Relaxed structures from a DFT study of these cases:
- tricarbonyl(trimethylenemethane)ruthenium adsorbed on a full inhibitor layer of (dimethylamino)trimethylsilane (bound by SiMe3(NMe2) + H* → SiC3H9* + C2H7N; 3.1 per nm²) on hydroxylated monoclinic HfO2(-111), with 2.3 terminal OH and 2.3 bridging OH per nm²
- the reaction Ru(tmm)(CO)3 → RuC7H6O3* (in which the surface's O-H bond parts; Ru(tmm)(CO)3 = tricarbonyl(trimethylenemethane)ruthenium) at a full inhibitor layer of (dimethylamino)trimethylsilane (bound by SiMe3(NMe2) + H* → SiC3H9* + C2H7N; 3.1 per nm²) on hydroxylated monoclinic HfO2(-111), with 2.3 terminal OH and 2.3 bridging OH per nm²
- the reaction Ru(tmm)(CO)3 → Ru(tmm)(CO)2* + CO (Ru(tmm)(CO)3 = tricarbonyl(trimethylenemethane)ruthenium) at a full inhibitor layer of (dimethylamino)trimethylsilane (bound by SiMe3(NMe2) + H* → SiC3H9* + C2H7N; 3.1 per nm²) on hydroxylated monoclinic HfO2(-111), with 2.3 terminal OH and 2.3 bridging OH per nm²
- tricarbonyl(trimethylenemethane)ruthenium adsorbed on a full inhibitor layer of (dimethylamino)trimethylsilane (bound by SiMe3(NMe2) + H* → SiC3H9* + C2H7N; 3.1 per nm²), less one molecule per cell, on hydroxylated monoclinic HfO2(-111), with 2.3 terminal OH and 2.3 bridging OH per nm²
- the reaction Ru(tmm)(CO)3 → RuC7H6O3* (in which the surface's O-H bond parts; Ru(tmm)(CO)3 = tricarbonyl(trimethylenemethane)ruthenium) at a full inhibitor layer of (dimethylamino)trimethylsilane (bound by SiMe3(NMe2) + H* → SiC3H9* + C2H7N; 3.1 per nm²), less one molecule per cell, on hydroxylated monoclinic HfO2(-111), with 2.3 terminal OH and 2.3 bridging OH per nm²
- the reaction Ru(tmm)(CO)3 → Ru(tmm)(CO)2* + CO (Ru(tmm)(CO)3 = tricarbonyl(trimethylenemethane)ruthenium) at a full inhibitor layer of (dimethylamino)trimethylsilane (bound by SiMe3(NMe2) + H* → SiC3H9* + C2H7N; 3.1 per nm²), less one molecule per cell, on hydroxylated monoclinic HfO2(-111), with 2.3 terminal OH and 2.3 bridging OH per nm²

They can include metastable forms and reference structures, such as a clean host or a free molecule. Learned potentials proposed many of the starting structures, and made any amorphous part.

A slab (C16H42Hf36O81RuSi3), relaxed in r2SCAN+rVV10 with the first 45 atoms held:
179
Lattice="11.8704 0 0 -4.9449 11.0328 0 0 0 32.5" pbc="T T F"
H 5.751 0.775 6.004
H 0.148 4.439 6
H 6.411 8.122 6.001
O 6.536 0.742 6.556
O 0.933 4.409 6.553
O 7.196 8.091 6.554
H 7.313 2.317 6.789
H 1.708 5.995 6.787
H -3.897 9.674 6.787
O 7.827 3.063 7.194
O 2.221 6.74 7.193
O -3.384 10.418 7.194
O 10.59 0.437 7.717
O 4.985 4.115 7.717
O -0.62 7.793 7.717
O 4.18 0.523 7.891
O -1.425 4.201 7.891
O 4.84 7.878 7.891
O 1.743 1.992 8.309
Hf 9.5 2.307 8.263
O 8.008 5.67 8.308
Hf 3.895 5.984 8.263
O 2.403 9.348 8.307
Hf -1.71 9.662 8.263
Hf 6.26 0.164 8.485
O 8.253 0.694 8.528
Hf 3.756 2.563 8.468
Hf 0.655 3.841 8.484
O 2.648 4.372 8.528
Hf -1.849 6.241 8.467
Hf 6.92 7.519 8.484
O -2.957 8.05 8.527
Hf 4.416 9.918 8.467
Hf 0.508 0.409 8.787
Hf 6.774 4.087 8.787
Hf 1.168 7.764 8.787
O 5.817 2.115 9.188
O 0.213 5.793 9.187
O 6.478 9.47 9.187
O -0.555 2.245 9.378
O 5.71 5.923 9.378
O 0.105 9.6 9.378
O 8.502 3.201 9.729
O 2.897 6.879 9.728
O -2.708 10.556 9.728
O 3.713 2.808 10.436
O -1.904 6.47 10.435
O 4.373 10.129 10.424
O 6.62 0.151 10.782
O 1.023 3.844 10.786
O 7.28 7.506 10.806
O 6.473 3.991 10.947
O 0.856 7.65 10.945
O 0.207 0.304 10.95
Hf 5.492 1.984 11.293
Hf -0.116 5.659 11.29
Hf 6.161 9.329 11.289
O 4.215 0.416 11.527
Hf -0.258 2.301 11.547
O -1.394 4.089 11.534
Hf 5.997 5.969 11.594
O 4.882 7.759 11.586
Hf 0.381 9.641 11.551
O 9.652 1.674 11.735
Hf 8.513 3.503 11.746
O 4.034 5.359 11.726
O -1.584 9.03 11.708
Hf -2.693 10.866 11.736
Hf 2.91 7.166 11.753
Hf 8.363 0.118 11.958
Hf 2.766 3.801 12.009
Hf -2.847 7.468 12.012
O 1.79 1.828 12.33
O 2.427 9.141 12.328
O 8.026 5.477 12.367
O 7.241 1.962 12.496
O 1.623 5.634 12.52
O -3.968 9.309 12.527
O 5.149 10.227 12.839
O 4.548 2.951 12.867
O -1.109 6.584 12.871
O -0.181 2.768 13.549
O 0.394 10.006 13.561
O 6.014 6.308 13.653
O -2.315 10.933 13.842
O 8.84 3.547 13.895
O 8.034 0.015 14.034
O 3.261 7.182 13.954
O 2.496 3.725 14.141
O -3.208 7.364 14.138
Hf 2.124 9.07 14.438
O 0.189 0.189 14.489
Hf 1.513 1.706 14.456
Hf 7.751 5.356 14.497
Hf -3.547 9.423 14.743
O 5.635 1.359 14.806
Hf 7.628 1.918 14.778
Hf 1.962 5.683 14.798
Hf -1.138 6.899 14.834
O 0.87 7.501 14.755
Hf 5.165 10.644 14.77
Hf 4.555 3.119 14.853
O 6.556 3.751 14.937
Hf -1.251 3.503 15.042
O 0.037 5.111 14.96
Hf 5.037 7.347 15.136
O 6.378 8.866 15.091
Hf -0.629 10.817 15.105
O 9.733 1.595 15.264
O -1.508 8.888 15.261
O 3.277 1.659 15.545
O 4.147 5.214 15.523
O 3.911 9.098 15.462
O -2.356 5.308 15.557
O 0.425 2.593 16.071
O 1.114 10.008 16.075
O 6.764 6.284 16.202
H 3.907 5.252 16.466
O -3.205 10.439 16.472
H 1.64 10.748 16.467
O 7.542 1.212 16.688
H 0.89 2.955 16.831
O 2.037 5.827 16.796
H -0.303 7.927 16.949
O 5.138 3.049 17.233
H -1.105 6.304 17.247
C 6.083 6.319 17.348
O 5.081 7.122 17.254
H 5.67 10.881 17.272
H 9.123 3.521 17.543
H 10.578 2.473 17.629
C -0.432 7.081 17.629
H 4.364 0.568 17.834
H 4.367 9.758 17.762
C 5.814 3.734 17.912
Si 8.545 1.142 17.987
H -0.442 9.835 18.037
C 4.814 10.734 17.952
C 9.603 2.689 18.072
Si 1.242 6.404 18.112
Si -2.865 10.591 18.064
H 1.952 8.733 18.174
C -1.011 10.717 18.327
H 1.963 2.001 18.395
H -0.947 7.481 18.505
H -3.17 8.183 18.529
H 0.339 1.299 18.554
C 1.395 1.146 18.777
H 3.239 7.745 18.846
C 2.158 7.872 18.819
H 7.214 9.071 18.821
H 0.206 4.305 18.861
C -3.571 9.11 18.946
H 5.281 10.688 18.942
Ru 6.402 5.144 18.979
C 8.284 5.372 19.032
H 9.779 3.037 19.09
C 0.921 5.005 19.305
O -2.476 5.569 19.267
H 6.914 0.003 19.448
H -0.817 10.879 19.393
C 7.494 0.929 19.51
H 3.743 5.936 19.517
H 6.798 1.763 19.62
H 1.813 4.447 19.584
H 1.806 8.118 19.825
H 1.51 1.151 19.865
C 4.385 5.151 19.887
H 3.938 4.169 19.988
H -3.357 9.114 20.018
H 5.459 7.554 20.087
H 0.456 5.38 20.22
H 8.106 0.88 20.415
C 6.071 6.752 20.482
C 5.447 5.499 20.788
H 6.949 7.051 21.044
C 6.309 4.433 21.162
H 5.895 3.439 21.281
H 7.206 4.651 21.728

A slab (C9H36Hf36O78Si3), relaxed in r2SCAN+rVV10 with the first 45 atoms held:
162
Lattice="11.8704 0 0 -4.9449 11.0328 0 0 0 27.5" pbc="T T F"
H 5.751 0.775 6.004
H 0.148 4.439 6
H 6.411 8.122 6.001
O 6.536 0.742 6.556
O 0.933 4.409 6.553
O 7.196 8.091 6.554
H 7.313 2.317 6.789
H 1.708 5.995 6.787
H -3.897 9.674 6.787
O 7.827 3.063 7.194
O 2.221 6.74 7.193
O -3.384 10.418 7.194
O 10.59 0.437 7.717
O 4.985 4.115 7.717
O -0.62 7.793 7.717
O 4.18 0.523 7.891
O -1.425 4.201 7.891
O 4.84 7.878 7.891
O 1.743 1.992 8.309
Hf 9.5 2.307 8.263
O 8.008 5.67 8.308
Hf 3.895 5.984 8.263
O 2.403 9.348 8.307
Hf -1.71 9.662 8.263
Hf 6.26 0.164 8.485
O 8.253 0.694 8.528
Hf 3.756 2.563 8.468
Hf 0.655 3.841 8.484
O 2.648 4.372 8.528
Hf -1.849 6.241 8.467
Hf 6.92 7.519 8.484
O -2.957 8.05 8.527
Hf 4.416 9.918 8.467
Hf 0.508 0.409 8.787
Hf 6.774 4.087 8.787
Hf 1.168 7.764 8.787
O 5.817 2.115 9.188
O 0.213 5.793 9.187
O 6.478 9.47 9.187
O -0.555 2.245 9.378
O 5.71 5.923 9.378
O 0.105 9.6 9.378
O 8.502 3.201 9.728
O 2.897 6.879 9.728
O -2.708 10.556 9.728
O 3.715 2.79 10.44
O -1.896 6.469 10.428
O 4.355 10.131 10.434
O 6.626 0.17 10.802
O 1.02 3.823 10.8
O 7.276 7.514 10.776
O 0.2 0.306 10.944
O 0.867 7.659 10.938
O 6.469 3.972 10.952
Hf 5.492 1.979 11.296
Hf -0.107 5.657 11.29
Hf 6.153 9.333 11.286
O 4.217 0.411 11.549
O -1.382 4.096 11.548
Hf 0.391 9.645 11.542
Hf -0.283 2.289 11.585
Hf 6.005 5.963 11.551
O 4.877 7.763 11.582
O 9.612 1.685 11.694
Hf 8.52 3.524 11.735
O 4.038 5.336 11.733
O -1.568 9.046 11.716
Hf 2.91 7.162 11.752
Hf -2.703 10.858 11.753
Hf 8.367 0.117 12.003
Hf 2.752 3.78 12.003
Hf -2.85 7.485 11.979
O 8.048 5.501 12.329
O 1.754 1.799 12.361
O 2.42 9.139 12.353
O 1.632 5.625 12.512
O -3.976 9.315 12.495
O 7.241 1.968 12.566
O -1.055 6.666 12.835
O 5.19 10.324 12.84
O 4.506 2.856 12.893
O -0.294 2.59 13.612
O 6.045 6.316 13.559
O 0.441 10.06 13.574
O 8.901 3.598 13.837
O 3.213 7.205 13.914
O -2.384 10.89 13.906
O 2.422 3.665 14.107
O -3.162 7.376 14.079
O 3.056 11.019 14.109
Hf 1.449 1.697 14.49
Hf 7.78 5.385 14.496
Hf 2.159 9.042 14.485
Hf 7.681 2.039 14.723
O 6.473 3.833 14.661
Hf 4.515 3.229 14.837
O -0.009 5.064 14.815
Hf 1.98 5.598 14.812
Hf -1.083 6.92 14.79
O 6.282 8.734 14.774
Hf -3.586 9.304 14.81
Hf 5.167 10.533 14.801
O 0.264 0.092 14.974
Hf 5.016 7.15 15.026
O 0.923 7.461 14.956
Hf -0.583 10.843 15.067
O 5.768 1.468 15.234
O 9.708 1.459 15.243
Hf -1.348 3.494 15.158
O 4.11 5.235 15.331
O -1.488 8.97 15.36
O 3.276 1.635 15.523
O -2.309 5.458 15.561
O 3.911 9.004 15.568
O 0.413 2.687 16.136
O 6.702 6.356 16.107
O 1.058 9.944 16.146
O 8.432 3.226 16.362
H 0.922 3.426 16.53
H 7.228 7.058 16.539
H 1.564 10.548 16.7
O 1.838 5.108 16.771
O -3.815 8.902 16.769
H 10.891 0.211 17.293
H 4.8 3.785 17.463
H 1.872 0.764 17.735
H 4.778 6.562 17.716
H 5.188 9.654 17.655
H 3.425 2.712 17.846
H 3.28 7.543 17.751
H 8.081 0.681 18.019
H 6.515 1.535 18.048
Si 8.406 3.133 18.003
C 5.921 10.395 17.99
C 3.941 3.633 18.13
Si 2.784 5.117 18.106
C 3.804 6.696 18.205
Si -4.231 9.649 18.157
H 10.771 2.313 18.268
H 6.562 4.785 18.339
C 7.535 1.53 18.447
H -1.201 4.077 18.353
H -1.993 10.646 18.547
C -3.018 11.028 18.512
C 10.167 3.144 18.637
H 8.149 5.503 18.558
C 7.553 4.608 18.756
H 5.555 10.798 18.939
H 4.366 3.478 19.126
H 4.023 6.975 19.239
H 6.909 7.6 19.35
H 1.725 0.485 19.469
H 7.468 1.363 19.525
C 7.627 8.401 19.545
H 1.093 4.071 19.578
C 1.668 5.001 19.598
H 0.955 5.829 19.619
H 10.18 3.111 19.731
H -3.26 7.94 19.667
H 7.461 4.501 19.841
H 2.236 5.022 20.531
H 7.355 8.865 20.497

A slab (C16H42Hf36O81RuSi3), relaxed in r2SCAN+rVV10 with the first 45 atoms held:
179
Lattice="11.8704 0 0 -4.9449 11.0328 0 0 0 32.5" pbc="T T F"
H 5.751 0.775 6.004
H 0.148 4.439 6
H 6.411 8.122 6.001
O 6.536 0.742 6.556
O 0.933 4.409 6.553
O 7.196 8.091 6.554
H 7.313 2.317 6.789
H 1.708 5.995 6.787
H -3.897 9.674 6.787
O 7.827 3.063 7.194
O 2.221 6.74 7.193
O -3.384 10.418 7.194
O 10.59 0.437 7.717
O 4.985 4.115 7.717
O -0.62 7.793 7.717
O 4.18 0.523 7.891
O -1.425 4.201 7.891
O 4.84 7.878 7.891
O 1.743 1.992 8.309
Hf 9.5 2.307 8.263
O 8.008 5.67 8.308
Hf 3.895 5.984 8.263
O 2.403 9.348 8.307
Hf -1.71 9.662 8.263
Hf 6.26 0.164 8.485
O 8.253 0.694 8.528
Hf 3.756 2.563 8.468
Hf 0.655 3.841 8.484
O 2.648 4.372 8.528
Hf -1.849 6.241 8.467
Hf 6.92 7.519 8.484
O -2.957 8.05 8.527
Hf 4.416 9.918 8.467
Hf 0.508 0.409 8.787
Hf 6.774 4.087 8.787
Hf 1.168 7.764 8.787
O 5.817 2.115 9.188
O 0.213 5.793 9.187
O 6.478 9.47 9.187
O -0.555 2.245 9.378
O 5.71 5.923 9.378
O 0.105 9.6 9.378
O 8.502 3.201 9.729
O 2.897 6.879 9.728
O -2.708 10.556 9.728
O 3.706 2.755 10.441
O -1.897 6.479 10.429
O 4.358 10.132 10.432
O 6.616 0.166 10.824
O 1.017 3.824 10.788
O 7.279 7.515 10.779
O 0.198 0.305 10.942
O 0.863 7.664 10.944
O 6.467 3.965 10.95
Hf 5.493 1.978 11.304
Hf -0.113 5.661 11.287
Hf 6.155 9.33 11.286
O -1.389 4.099 11.538
Hf 6.006 5.96 11.537
O 4.227 0.406 11.63
Hf -0.283 2.294 11.574
O 4.88 7.756 11.58
Hf 0.385 9.649 11.611
O 9.614 1.684 11.688
Hf 8.52 3.52 11.734
O 4.033 5.328 11.691
Hf 2.909 7.139 11.729
O -1.569 9.051 11.726
Hf -2.707 10.856 11.755
Hf 8.375 0.12 12.003
Hf 2.746 3.783 11.993
Hf -2.853 7.487 11.991
O 8.049 5.497 12.313
O 2.439 9.127 12.322
O 1.747 1.797 12.354
O 1.62 5.623 12.504
O -3.969 9.324 12.498
O 7.243 1.965 12.579
O -1.053 6.668 12.841
O 5.186 10.305 12.835
O 4.518 2.894 12.884
O 6.037 6.276 13.544
O -0.3 2.633 13.594
O 0.461 9.962 13.705
O 8.875 3.603 13.836
O 3.208 7.166 13.868
O -2.399 10.914 13.948
O 2.413 3.686 14.076
O -3.199 7.356 14.078
O 3.052 10.982 14.102
Hf 2.211 8.979 14.394
Hf 1.405 1.722 14.478
Hf 7.78 5.376 14.477
Hf 7.662 2.018 14.736
O 6.478 3.81 14.727
Hf 4.506 3.242 14.83
O -0.006 5.065 14.847
Hf 1.974 5.584 14.829
Hf -1.082 6.921 14.796
O 6.304 8.713 14.779
Hf -3.593 9.3 14.841
Hf 5.167 10.519 14.798
O 0.238 0.098 14.909
Hf 5.021 7.132 15.004
O 0.96 7.468 15.044
O 9.697 1.46 15.144
O 5.726 1.414 15.189
Hf -1.374 3.498 15.16
Hf -0.714 10.903 15.156
O 4.098 5.245 15.33
O -1.512 8.9 15.273
O 3.22 1.724 15.501
O 3.943 8.922 15.505
O -2.325 5.46 15.555
O 0.374 2.67 16.129
O 6.676 6.33 16.105
O 8.505 3.187 16.377
O 1.64 9.988 16.376
H 0.892 3.401 16.534
H 7.195 6.987 16.596
O 1.873 4.983 16.775
O -3.849 9.126 16.835
H 10.65 0.466 17.059
O -1.018 10.695 17.204
H 5.047 3.923 17.343
H 4.874 9.893 17.283
C 1.258 9.699 17.461
H 3.642 0.481 17.621
H 3.79 2.666 17.601
H -1.521 7.392 17.553
H 0.231 6.756 17.671
C 5.611 10.601 17.68
H 4.663 6.604 17.808
Si 8.52 3.282 18.022
C 4.2 3.611 17.969
H 3.091 7.426 17.979
H 1.464 0.978 18.08
Si 2.856 4.926 18.086
C -0.574 7.354 18.088
Si 7.264 9.817 18.109
H -1.04 4.181 18.22
H 8.048 0.87 18.326
H 6.558 1.813 18.295
H -0.992 2.417 18.342
H 6.766 5.054 18.334
H 8.406 5.707 18.347
C 3.7 6.588 18.333
C 10.299 3.302 18.608
H 5.174 10.957 18.619
C 7.588 1.803 18.665
C 7.785 4.868 18.672
C 1.314 0.204 18.841
Ru 0.018 9.421 18.765
H 4.621 3.411 18.96
H 7.25 7.536 19.191
H -2.664 10.93 19.243
H 1.479 3.402 19.438
H 3.931 6.776 19.385
H -2.587 8.459 19.366
C 6.832 8.521 19.405
C -0.621 7.592 19.493
H 5.747 8.406 19.459
C 1.817 4.436 19.559
H 0.739 0.658 19.654
H 10.322 3.402 19.698
H 0.928 5.056 19.677
H 7.544 1.776 19.755
H 7.791 4.856 19.766
H 1.524 7.313 19.756
C -1.659 8.475 19.916
C 0.309 10.835 19.996
C 0.655 7.851 20.108
H 7.176 8.811 20.401
H 2.393 4.486 20.487
O 5.43 0.573 20.83
H -1.716 8.767 20.958
H 0.673 8.129 21.156
O -1.849 10.404 25.45
C -1.334 10.719 26.4

A slab (C15H42Hf36O80RuSi3), relaxed in r2SCAN+rVV10 with the first 45 atoms held:
177
Lattice="11.8704 0 0 -4.9449 11.0328 0 0 0 32.5" pbc="T T F"
H 5.751 0.775 6.004
H 0.148 4.439 6
H 6.411 8.122 6.001
O 6.536 0.742 6.556
O 0.933 4.409 6.553
O 7.196 8.091 6.554
H 7.313 2.317 6.789
H 1.708 5.995 6.787
H -3.897 9.674 6.787
O 7.827 3.063 7.194
O 2.221 6.74 7.193
O -3.384 10.418 7.194
O 10.59 0.437 7.717
O 4.985 4.115 7.717
O -0.62 7.793 7.717
O 4.18 0.523 7.891
O -1.425 4.201 7.891
O 4.84 7.878 7.891
O 1.743 1.992 8.309
Hf 9.5 2.307 8.263
O 8.008 5.67 8.308
Hf 3.895 5.984 8.263
O 2.403 9.348 8.307
Hf -1.71 9.662 8.263
Hf 6.26 0.164 8.485
O 8.253 0.694 8.528
Hf 3.756 2.563 8.468
Hf 0.655 3.841 8.484
O 2.648 4.372 8.528
Hf -1.849 6.241 8.467
Hf 6.92 7.519 8.484
O -2.957 8.05 8.527
Hf 4.416 9.918 8.467
Hf 0.508 0.409 8.787
Hf 6.774 4.087 8.787
Hf 1.168 7.764 8.787
O 5.817 2.115 9.188
O 0.213 5.793 9.187
O 6.478 9.47 9.187
O -0.555 2.245 9.378
O 5.71 5.923 9.378
O 0.105 9.6 9.378
O 8.502 3.201 9.729
O 2.897 6.879 9.728
O -2.708 10.556 9.728
O 3.706 2.755 10.441
O -1.897 6.479 10.429
O 4.358 10.132 10.432
O 6.616 0.166 10.824
O 1.017 3.824 10.788
O 7.279 7.516 10.779
O 0.198 0.305 10.942
O 6.467 3.965 10.95
O 0.863 7.664 10.944
Hf 5.493 1.978 11.304
Hf -0.113 5.661 11.287
Hf 6.155 9.33 11.286
O -1.389 4.099 11.538
Hf 6.006 5.96 11.537
O 4.227 0.406 11.63
Hf -0.283 2.294 11.574
O 4.88 7.756 11.58
Hf 0.385 9.649 11.611
O 9.614 1.684 11.688
Hf 8.52 3.52 11.734
O 4.033 5.328 11.691
Hf 2.909 7.139 11.728
O -1.569 9.051 11.726
Hf -2.707 10.856 11.755
Hf 8.375 0.12 12.003
Hf 2.747 3.783 11.993
Hf -2.853 7.487 11.991
O 8.049 5.497 12.313
O 2.439 9.127 12.322
O 1.747 1.797 12.354
O 1.621 5.623 12.503
O -3.969 9.324 12.498
O 7.243 1.965 12.579
O -1.053 6.668 12.841
O 5.186 10.305 12.835
O 4.518 2.894 12.884
O 6.037 6.276 13.544
O -0.3 2.633 13.594
O 0.461 9.962 13.704
O 8.875 3.604 13.835
O 3.208 7.166 13.868
O -2.399 10.914 13.947
O 2.414 3.686 14.076
O -3.199 7.356 14.078
O 3.052 10.981 14.102
Hf 2.211 8.979 14.394
Hf 1.405 1.722 14.478
Hf 7.78 5.376 14.477
Hf 7.662 2.017 14.735
O 6.478 3.81 14.727
Hf 4.506 3.242 14.83
O -0.005 5.065 14.847
Hf 1.974 5.584 14.828
Hf -1.082 6.921 14.796
O 6.304 8.713 14.779
Hf -3.593 9.3 14.841
Hf 5.167 10.519 14.798
O 0.238 0.099 14.909
Hf 5.021 7.132 15.004
O 0.96 7.468 15.043
O 9.697 1.46 15.143
O 5.726 1.414 15.189
Hf -1.374 3.498 15.16
Hf -0.714 10.903 15.156
O 4.098 5.245 15.33
O -1.512 8.9 15.272
O 3.22 1.724 15.501
O 3.943 8.922 15.505
O -2.325 5.46 15.555
O 0.373 2.67 16.129
O 6.676 6.33 16.105
O 8.505 3.187 16.377
O 1.641 9.987 16.377
H 0.891 3.401 16.534
H 7.195 6.988 16.595
O 1.873 4.983 16.775
O -3.849 9.126 16.836
H 10.65 0.465 17.057
O -1.019 10.695 17.204
H 5.045 3.918 17.342
H 4.873 9.892 17.282
H -1.519 7.39 17.549
C 1.258 9.699 17.462
H 3.644 0.482 17.62
H 3.787 2.663 17.605
H 0.234 6.757 17.667
C 5.61 10.601 17.678
H 4.665 6.602 17.809
Si 8.518 3.28 18.022
C 4.199 3.609 17.969
H 3.093 7.425 17.978
H 1.462 0.978 18.081
Si 2.856 4.925 18.086
C -0.572 7.353 18.084
Si 7.263 9.817 18.109
H -1.043 4.18 18.223
H 8.046 0.868 18.323
H 6.556 1.81 18.29
H -0.993 2.416 18.342
H 6.764 5.052 18.329
C 3.702 6.587 18.333
H 8.404 5.705 18.352
C 10.297 3.3 18.609
H 5.174 10.959 18.617
C 7.586 1.799 18.662
C 7.781 4.864 18.672
C 1.313 0.203 18.842
Ru 0.017 9.419 18.764
H 4.621 3.412 18.96
H 7.228 7.531 19.178
H -2.665 10.929 19.243
H 1.48 3.401 19.438
H 3.932 6.775 19.385
H -2.588 8.452 19.361
C 6.83 8.522 19.405
C -0.621 7.589 19.49
H 5.744 8.425 19.477
C 1.817 4.436 19.559
H 0.738 0.658 19.655
H 10.319 3.398 19.699
H 0.927 5.055 19.676
H 7.54 1.772 19.752
H 7.781 4.851 19.766
H 1.524 7.312 19.754
C -1.661 8.47 19.912
C 0.308 10.831 19.998
C 0.654 7.849 20.106
H 7.197 8.798 20.397
H 2.392 4.487 20.487
O 5.43 0.565 20.835
H -1.719 8.76 20.954
H 0.67 8.125 21.154
